Calculated properties

r²SCAN+rVV10//rev-vdW-DF2 gives Ta<sub>3</sub>B<sub>2</sub> in P4/mbm (remark: not checked against measurements) a harmonic enthalpy of formation at 298 K of -0.765 eV/atom.
r²SCAN+rVV10//rev-vdW-DF2 predicts that α-Zr<sub>5</sub>Si<sub>4</sub> has a harmonic enthalpy of formation at 298 K of -0.981 eV/atom.
rev-vdW-DF2 gives Pd<sub>9</sub>Si<sub>2</sub> in Pnma (remark: counts from a falsely ferromagnetic state of an element) a harmonic enthalpy of formation at 298 K of -0.436 eV/atom.
optB88-vdW//rev-vdW-DF2 predicts that W<sub>2</sub>N in R-3m (remark: not checked against measurements) has a harmonic enthalpy of formation at 298 K (from solid W and N2 gas at 1 bar) of -0.272 eV/atom.
RPBE//rev-vdW-DF2 gives rocksalt VC in Fm-3m (remark: not checked against measurements) a harmonic enthalpy of formation at 298 K of -0.436 eV/atom.
r²SCAN+rVV10//rev-vdW-DF2 gives Zr2Si in I4/mcm a harmonic enthalpy of formation at 298 K of -0.855 eV/atom.
RPBE//rev-vdW-DF2 gives TiBr<sub>2</sub> in P-3m1 (remark: not checked against measurements; has imaginary modes; open d shells are described poorly without a U) a harmonic enthalpy of formation at 298 K (from solid Ti and Br2 gas at 1 bar) of -0.949 eV/atom.
optB88-vdW//rev-vdW-DF2 gives Ru<sub>5</sub>Si<sub>3</sub> in Pbam a harmonic enthalpy of formation at 298 K of -0.341 eV/atom.
r²SCAN+rVV10//rev-vdW-DF2 predicts that NbI<sub>3</sub> in P6<sub>3</sub>/mcm (remark: not checked against measurements; has imaginary modes; open d shells are described poorly without a U) has a harmonic enthalpy of formation at 298 K (from solid Nb and I2 gas at 1 bar) of -0.874 eV/atom.
r²SCAN+rVV10//rev-vdW-DF2 predicts that NbO<sub>2</sub> in I4<sub>1</sub>/a (remark: not checked against measurements) has a harmonic enthalpy of formation at 298 K (from solid Nb and O2 gas at 1 bar) of -2.831 eV/atom.
optB88-vdW//rev-vdW-DF2 gives Ti<sub>2</sub>P in P-62m (remark: not checked against measurements) a harmonic enthalpy of formation at 298 K (from solid Ti and black phosphorus) of -1.068 eV/atom.
RPBE//rev-vdW-DF2 gives hP12-WB2 in P63/mmc (remark: not checked against measurements) a harmonic enthalpy of formation at 298 K of -0.335 eV/atom.